Task: estimate the rev-vdW-DF2 result for Rh(hfac)(CO) adsorbed on Rh(100) (hfac: hexafluoroacetylacetonate).
Answer: intra-adsorbate Rh–O bond length 2.15 Å and longest carbon-fluorine bond length in the adsorbate 1.36 Å